First-principles data

tetragonal ordered Mg0.5Zn0.5O [P4/mmm, no. 123]; PBEsol; static k value: 16.1
tetragonal CaBiS2F [P4/nmm, no. 129]; PBE+D3(BJ); theoretical direct band gap: 0.800 eV